DFT results

formula, symmetry, system, theory, remark, result
Cs₂CoS₂F, "P3̄m1, no. 164", "neutral Co-on-S antisite defect (Co_S), 24-atom supercell, referenced to the pure elements", DFT (PBEsol), doubtful, formation energy 2.70 eV
Cs₂BaSn₂S₄, "C2/m, no. 12", -, HSE06 hybrid DFT, -, computed widest gap near the Fermi level 1.382 eV; computed gap between filled and empty levels 1.382 eV
Hf₂TiNi₂, "C2/m, no. 12", -, GAM, -, density of states within about 0.4 eV of the Fermi level 1.162 states/eV per atom
Nb4GaSb2, I4/mcm, -, r2SCAN meta-GGA, -, formation energy -0.40 eV/atom